Calculated properties

BO* → B* + O* on Al-terminated RuAl(100) / RPBE//rev-vdW-DF2 (remark: not checked against measurements) / ΔEr (each adsorbed species calculated separately) 1.35 eV
α-cristobalite SiO2(101) surface with 4.9 single silanol groups per nm², ordered monolayer of the silanetriol C12H25F3O3Si (O-H* + R-Si(OH)3 → O-Si(OH)2R* + H2O, R = 12,12,12-trifluorododecyl) / BEEF-vdW on rev-vdW-DF2 geometries (remark: this kind of calculation missed its lab check; the silanes aren't cross-linked) / molecular surface concentration (2.45 or 4.9, whichever has the lower energy per molecule) 2.45 molecules/nm²
a single Ir adatom on Rh(111) under 3% of biaxial tension / GGA-PBEsol (remark: functionals disagree on its spin) / d_min(adatom–Rh) at the saddle point of the lowest-energy hopping path 2.35 Å / zTS − z_top(clean) for the lowest-barrier hop 1.72 Å / net Bader charge at the saddle point of the lowest-energy hopping path -0.14 e / magnitude of the adatom's Hirshfeld spin moment at the transition state of the lowest-barrier hop 0.53 μB
non-crystalline Si3N4 with 4.3 surface NH2 and 4.3 surface NH per square nanometer, reaction NH2* + BuCCH → C6H9* + NH3 (BuCCH = 1-hexyne), cell footprint 1.16 nm², gas pressure set to 10 Pa / transition-state theory on HSE06-D3(BJ)//r2SCAN+rVV10 (remark: r2SCAN+rVV10 missed its lab check on sticking probabilities; its edge-sharing tetrahedra may be unusually reactive; one patch of a glass that a learned potential made; the slab has a lower form; with estimated vibrations) / decadic logarithm of the rate coefficient in s⁻¹ for reaction out of the adsorbed state at 250 °C -6.6
the gas-phase reaction Ru(EtCp)(dmpd) + Si(NH2)4 → Ru(NHSi(NH2)3)(dmpd) + EtCpH, second reactant: a molecular model of an amino group; surface modeled: silicon nitride; EtCpH: 1-ethylcyclopentadiene, dmpd: 2,4-dimethylpentadienyl / ωB97M-V//ωB97X-D3(BJ) (remark: not checked against measurements; the new group bends back onto the metal, which a surface may not allow) / ΔrH(298 K) 167.0 kJ mol⁻¹ / reaction Gibbs energy ΔrG at 100 °C and 1 bar 156.8 kJ mol⁻¹ / reaction Gibbs energy ΔrG at 200 °C and 1 bar 154.8 kJ mol⁻¹ / reaction Gibbs energy ΔrG at 300 °C and 1 bar 153.1 kJ mol⁻¹ / reaction Gibbs energy ΔrG at 400 °C and 1 bar 151.6 kJ mol⁻¹
polar orthorhombic (Pca21) Hf0.5Zr0.5O2 with Y on 6.25% of the cation sites and compensating vacancies on 1.56% of the O sites, (111) film at +1% biaxial strain, one quasi-random Hf15Zr15Y2O63 cell / r2SCAN+rVV10 / ρ 7.927 g/cm3 / effective IR-active phonon frequency 292 1/cm
gas-phase DEA pathway of HfCl3(NiPr2) with HfCl3⁻ as the ionic fragment and NiPr2 as the neutral fragment / B2GP-PLYP-D3(BJ)//ωB97X-D3(BJ) (remark: not checked against measurements) / reaction threshold energy from thermochemistry at 0 K 3.16 eV
fluorine-passivated α-Al2O3(0001) with 10.2 fluorine atoms per nm², reaction Al* + 3 F* + 2 SiBr4(g) → Al vacancy + AlFBr2(g) + 2 SiFBr3(g) at a top Al atom (originally bonded to 3 F and 3 O), reconstructed surface, 1.37 nm² cell / ωB97M-V//r2SCAN+rVV10 (remark: r2SCAN+rVV10 missed its lab check on which materials etch; the starting site has a lower form; the surface has many rebuilt forms, and lower ones may exist) / energy of the overall reaction per atom removed 3.94 eV